DFT results

- P63/mmc Nb4AlC3(0001) on C2/c Bi2Se3O10(110), fit 2: r²SCAN+rVV10 (remark: this method failed a lab check: work of separation) separation work 4.61 J/m²
- film of Au(100) on CrO2(100): r²SCAN+rVV10 separation work 1.14 J/m², shortest distance across the interface 2.18 Å, work function of Au minus that of CrO2 -1.35 eV